Calculated properties

AgTeO3 (P21/m), As substituting for Te (6-fold site), 1 in 8 / r2SCAN / total spin moment per cell 1 μB / largest atomic spin magnetic moment 0.182 μB
4H-silver(I) iodide / HISS / me* 0.26 m₀ [measured: AgI (phase not stated): electron mass = 0.53 m_e (weighted average over directions)]
rutile molybdenum dioxide(110) surface, film thickness 10.4 Å / r2SCAN / mean nearest-neighbor separation 1.939 Å / distance between the top and bottom atomic planes of the slab 9.906 Å / closest atom–atom distance 1.826 Å
CaAg4P2 (P42/mnm) / r2SCAN / formation energy from the elements -0.34 eV atom⁻¹
SrLaIr2Ge4(010) surface (Amm2), film thickness 11.0 Å / optB88-vdW (remark: doubtful: it includes the strain energy of another functional's geometry) / surface energy 1.29 J/m^2
YScSn (P4/nmm), (001) surface, 8.1 Å film / BEEF-vdW / DOS within ~0.2 eV of EF 0.522 states/eV per atom
CaMgLa2 (P4/mmm), (110) surface, 14.1 Å film / r²SCAN+D3(BJ)-ATM / surface energy 0.79 J/m^2
CdPb3Ta4O14 (R-3m) / HSE06 / mass per unit volume 9.283 g cm⁻³ / mean nearest-neighbor separation 2.054 Å / cell length a 7.541 Å / lattice parameter c 18.33 Å / average nearest-neighbor distance around Pb (CN = 2) 2.392 Å / average nearest-neighbor distance around Cd (CN = 2) 2.064 Å
Mg3Ag3Sn (P63/m) / MS1 / DOS within ~0.4 eV of EF 0.287 states/eV per atom
SrCaPtCuAl4 (Pm) / PET-OMat-S (machine-learned potential) / mean atomic volume 20.9 Å3/atom
InGa4As4Sb(100) surface (Imm2), film thickness 6.2 Å / PET-OMAD-S (machine-learned potential) / surface energy 0.59 J/m^2
AgGaSn2 (P4/mmm) / PBEsol+SOC (remark: doubtful: it includes the strain energy of another functional's geometry) / formation energy from the elements 0.03 eV atom⁻¹
TaNi2Al3(110) surface (P4/mmm), film thickness 4.0 Å / WC / work function 4.25 eV
Co3NiAg2Sb8 (Cm) / MACE-MPA-0 (machine-learned potential) / formation energy from the elements -0.04 eV atom⁻¹
BaSr4Ca8(110) surface (C2/m), film thickness 5.2 Å / optB88-vdW / work function 2.64 eV
hafnium indium carbide MAX phase, neutral missing hafnium atom, 32-atom simulation cell / PBEsol / DOS within ~0.4 eV of EF 0.441 states/eV per atom
Mg2NiBr6 (C2/m), sheet, layer count 2 / HSE06+D3 / E_vac − E_VBM 7.77 eV
Ca2IrPdZn(100) surface (Imm2), film thickness 8.3 Å / r²SCAN-L (remark: doubtful) / DOS within ~0.2 eV of EF 0.410 states/eV per atom
NbMo2(001) surface (I4/mmm), film thickness 19.1 Å / r2SCAN / mean nearest-neighbor separation 2.713 Å / distance between the top and bottom atomic planes of the slab 17.30 Å / closest atom–atom distance 2.661 Å
Hf3AlC2 MAX phase, neutral missing carbon atom, 36-atom simulation cell / TASK / DOS within ~0.4 eV of EF 0.270 states/eV per atom
CaIr2Sn2(110) surface (P4/nmm), film thickness 6.5 Å / r²SCAN+rVV10 (remark: doubtful: it includes the strain energy of another functional's geometry) / surface energy 1.35 J/m^2
tetragonal sodium thioantimonate(001) surface (P-42_1c), film thickness 10.8 Å / LDA / calculated E_gap 1.94 eV
Ge2STe (R3m), (11-20) surface, 6.0 Å film / optB86b-vdW / calculated smallest direct gap 0.622 eV
Mg5NiZn4(110) surface (P4/mmm), film thickness 6.7 Å / PET-OMat-S (machine-learned potential) (remark: doubtful: the cells may differ in a second way, such as a distortion that only some of them made, so their differences needn't come from the stated change) / surface energy 0.74 J/m^2